With PET-OMat-S (machine-learned potential), we obtain for CaLuSi2 (Amm2) a Voigt–Reuss–Hill shear modulus of 49.53 GPa, a Hill Young's modulus E_H of 121.1 GPa, a ν (Hill average) of 0.222, a polycrystalline longitudinal sound velocity of 5.165 km s⁻¹, a polycrystalline transverse sound velocity of 3.086 km s⁻¹ and a Debye temperature from elastic constants of 364.8 K. With PET-MAD-S 1.6 (machine-learned potential), we obtain for Cd4Zn2Se5Te (P3m1) a Voigt–Reuss–Hill shear modulus of 17.64 GPa, a Hill Young's modulus E_H of 47.21 GPa, a C11 of 70.40 GPa, a C12 of 36.29 GPa, a C13 of 33.43 GPa and a C33 of 91.58 GPa. With SevenNet-0 (machine-learned potential), we obtain for SrMnHgGa2 (P4/mmm) a Voigt–Reuss–Hill shear modulus of 11.72 GPa, a Hill Young's modulus E_H of 32.37 GPa, a C11 of 92.42 GPa, a C12 of 32.33 GPa, a C13 of 22.55 GPa and a C33 of 73.94 GPa. With SevenNet-l3i5 (machine-learned potential), we obtain for Ag3CuSe2 (#155) a Voigt–Reuss–Hill shear modulus of 8.97 GPa, a Hill Young's modulus E_H of 25.00 GPa, a C11 of 47.68 GPa, a C12 of 33.88 GPa, a C13 of 23.75 GPa and a C33 of 108.1 GPa. With PET-MAD-S 1.6 (machine-learned potential), we obtain for CsPbI3 (Cmcm) a Voigt–Reuss–Hill shear modulus of 7.04 GPa, a Hill Young's modulus E_H of 18.27 GPa, a total energy with respect to the Pnma structure of 9.13 meV per atom, a ν (Hill average) of 0.298, a polycrystalline longitudinal sound velocity of 2.181 km s⁻¹ and a polycrystalline transverse sound velocity of 1.170 km s⁻¹. With PET-OMat-S (machine-learned potential), we obtain for In4Al3Sb7 (#160) (R3m atomic arrangement with 29% mixed pairs) a Voigt–Reuss–Hill shear modulus of 20.60 GPa, a Hill Young's modulus E_H of 52.98 GPa, a C11 of 72.71 GPa, a C12 of 28.28 GPa, a C13 of 22.13 GPa and a C33 of 81.10 GPa. Calculations on Ba6Mo3O14 (#143) with SevenNet-l3i5 (machine-learned potential) yield a Voigt–Reuss–Hill shear modulus of 15.04 GPa, a Hill Young's modulus E_H of 40.04 GPa, a C11 of 59.91 GPa, a C12 of 30.23 GPa, a C13 of 32.58 GPa and a C33 of 46.40 GPa. Calculations on half-Heusler TiCoAs with PBEsol yield a Voigt–Reuss–Hill shear modulus of 97.28 GPa, a Hill Young's modulus E_H of 247.5 GPa, a C11 of 303.8 GPa, a C12 of 119.4 GPa and a C44 of 100.8 GPa. With PET-OMat-S (machine-learned potential), we obtain for WRuCoAl (#47) a Voigt–Reuss–Hill shear modulus of 83.60 GPa, a Hill Young's modulus E_H of 223.6 GPa, a ν (Hill average) of 0.338, a polycrystalline longitudinal sound velocity of 5.515 km s⁻¹, a polycrystalline transverse sound velocity of 2.731 km s⁻¹ and a Debye temperature from elastic constants of 381.1 K. With PET-OMat-S (machine-learned potential), we obtain for Co2Pt2PdMn2Ni (C2/m) a Voigt–Reuss–Hill shear modulus of 96.81 GPa, a Hill Young's modulus E_H of 232.0 GPa, a ν (Hill average) of 0.198, a polycrystalline longitudinal sound velocity of 4.569 km s⁻¹, a polycrystalline transverse sound velocity of 2.803 km s⁻¹ and a Debye temperature from elastic constants of 389.8 K. With PET-OMat-S (machine-learned potential), we obtain for Ba2NiO3F (P4/nmm) a Voigt–Reuss–Hill shear modulus of 36.57 GPa, a Hill Young's modulus E_H of 94.67 GPa, a C11 of 135.9 GPa, a C12 of 59.52 GPa, a C13 of 49.28 GPa and a C33 of 109.3 GPa. Calculations on Fe3CoNi4 (C2/m) with EAM (force field) yield a Voigt–Reuss–Hill shear modulus of 58.90 GPa, a Hill Young's modulus E_H of 156.2 GPa, a ν (Hill average) of 0.327, a polycrystalline longitudinal sound velocity of 5.176 km s⁻¹, a polycrystalline transverse sound velocity of 2.627 km s⁻¹ and a Debye temperature from elastic constants of 391.6 K. Calculations on K4BeAsP (#160) with PET-OMat-S (machine-learned potential) yield a Voigt–Reuss–Hill shear modulus of 8.07 GPa, a Hill Young's modulus E_H of 20.80 GPa, a C11 of 29.92 GPa, a C12 of 10.25 GPa, a C13 of 6.59 GPa and a C33 of 41.47 GPa. Calculations on CsPO2 (#152) with SevenNet-0 (machine-learned potential) yield a Voigt–Reuss–Hill shear modulus of 2.19 GPa, a Hill Young's modulus E_H of 6.02 GPa, a C11 of 10.40 GPa, a C12 of 7.10 GPa, a C13 of 4.27 GPa and a C33 of 20.57 GPa. Calculations on CsCl-type PuTe with SevenNet-0 (machine-learned potential) yield a Voigt–Reuss–Hill shear modulus of 11.75 GPa, a Hill Young's modulus E_H of 33.18 GPa, a C11 of 102.0 GPa, a C12 of 43.72 GPa, a C44 of 5.71 GPa and a ν (Hill average) of 0.412. Calculations on O (#92) with MACE-MPA-0+D3(BJ) (machine-learned potential) yield a Voigt–Reuss–Hill shear modulus of 1.71 GPa, a Hill Young's modulus E_H of 4.70 GPa and a ν (Hill average) of 0.376.